Computed values

polar o-ZrO2 with 6.25% of the cations replaced by Ti, fully relaxed at zero stress, one Zr30Ti2O64 special quasirandom structure, uniform switching path that exchanges the polar and spacer layers
functional: HSE06 on r2SCAN+rVV10 geometries
remark: the band's highest image may be no saddle; another path to the same state is lower
calculated band gap Eg (at the transition state): 5.25 eV